Simulation summary

With r2SCAN+rVV10, we obtain for CsCaInBr6 (space group P312) an electron density of states mass of 0.80 m_e, an effective density of conduction states at 300 K of 1.8e+19 per cm³, a distance to the next conduction band of 2.59 eV, a hole mass of 11 m_e, a hole density of states mass of 18 m_e and an effective density of valence states at 300 K of 1.8e+21 per cm³.
Calculations on rhombohedral Bi2ZnPdO6 (space group R3, rhombohedral) with r2SCAN shifted to the HSE06 gap yield a refractive index at long wavelengths of 2.76, an electronic permittivity of 7.63, a refractive index at 589 nm of 3.15, a birefringence at long wavelengths of 0.091, a birefringence at 589 nm of 0.204 and an onset of direct absorption at 1 per μm of 1.97 eV.
Calculations on hexagonal Sc4GaSnN2 (space group P-6m2, hexagonal) with r2SCAN meta-GGA yield an electrons per atom (filled shells, Sc 3d) of 1.7, a band centre from the Fermi level (filled shells, Sc 3d) of -2.52 eV, an electrons per atom (filled shells, Ga 4s) of 1.3, a band centre from the Fermi level (filled shells, Ga 4s) of -5.61 eV, an electrons per atom (filled shells, Ga 4p) of 2.3 and a band centre from the Fermi level (filled shells, Ga 4p) of -1.81 eV.
Calculations on orthorhombic Mg3Ga4Al4 (space group Immm, orthorhombic) with r2SCAN meta-GGA yield a states at the Fermi level of 0.31 per eV per atom.
Calculations on monoclinic CdIn2I2Br2 (space group C2/m, monoclinic) with r2SCAN+rVV10 shifted to the HSE06 gap yield a calculated onset above band gap of 0.26 eV, an onset of direct absorption at 10 per μm of 2.93 eV, a direct absorption at 589 nm of 0.00 per μm and an efficiency of an ideal solar cell 0.5 μm thick by direct absorption of 11.5 %.
Calculations on tetragonal La2MnIn8 (space group P4/mmm, tetragonal) with r2SCAN meta-GGA yield a shear modulus of 31.4 GPa, a Young's modulus of 78.8 GPa, a Poisson ratio of 0.26, a density of 7.28 g/cm³, a hydrostatic bulk modulus of 53.6 GPa and a universal anisotropy index of 0.05.
With r2SCAN meta-GGA, we obtain for triclinic KSnO2 (space group P-1, triclinic) a mean electron mass of 0.70 m_e.
Calculations on monoclinic Ag2HgCl6 (space group P21/c, monoclinic) with r2SCAN+rVV10 yield a net moment of 0.0 μB/atom.
With r2SCAN+rVV10, we obtain for TbTmGeI2 (space group P3m1) a distance to the next valence band of 0.00 eV.
Calculations on triclinic Pb6B10O21 (space group P-1, triclinic) with r2SCAN shifted to the HSE06 gap yield a refractive index at 589 nm (at 21° from c) of 1.91, a refractive index at 589 nm (at 24° from b) of 1.97 and a refractive index at 589 nm (at 36° from a) of 1.98.
Calculations on monoclinic Na2Ca2WO6 (space group C2/m, monoclinic) with r2SCAN meta-GGA yield a r2SCAN gap without the coupling of 3.91 eV.
Calculations on monoclinic LaCuSe2 (space group P21/c, monoclinic) with r2SCAN meta-GGA yield a hole mass (at 32° from the normal to the ab plane) of 0.22 m_e, a hole mass (at 32° from a) of 0.93 m_e and a hole mass (along b) of 1.7 m_e.
With r2SCAN+U, we obtain for cubic molybdenum dioxide (space group Fm-3m, cubic) a bulk over shear modulus of 1.62, a longitudinal sound speed of 8.64 km/s, a transverse sound speed of 5.03 km/s, a mean sound speed of 5.58 km/s, a Debye temperature of 770 K and a minimum lattice thermal conductivity of 2.2 W/(m K).
With r2SCAN+rVV10, we obtain for orthorhombic CsLuZnTe2Se (space group Cmcm, orthorhombic) a volume of 32 Å³/atom.
With r2SCAN + SOC, we obtain for monoclinic IrBrCl2 (space group C2/m, monoclinic) a valence spin splitting of 0.00 meV, a valence spin splitting coefficient α of 0.00 eV Å, a conduction spin splitting of 0.00 meV and a conduction spin splitting coefficient α of 0.00 eV Å.
With r2SCAN meta-GGA, we obtain for rhombohedral YSc2Cu2Ga2 (space group R-3m, rhombohedral) a nearest neighbours (Cu–Ga) of 2.47 Å, a nearest neighbours (Sc–Ga) of 2.77 Å and a nearest neighbours (Y–Cu) of 3.16 Å.